Computed values

PBE+D3(BJ) predicts that HfS8SnW2 (Pmm2, No. 25) (remark: doubtful: the cell and its end members may not have kept one structure) has an energy of mixing from WSnS4 and WHfS4 in the Pmma structure of 13.68 meV/atom.